r2SCAN run on Mo4UNa4O16(001) in I4_1/a, No. 88 finished: surface formation energy = 0.43 J/m²